DFT results

Formula; Case; Functional; Calculated smallest direct gap [eV]
MoS2; sheet, double layer, 180° relative rotation, S facing a hollow of the other layer; PBE; 1.765
GaSe; sheet, 2L, θ = 180°, Se atop Ga; LDA; 1.397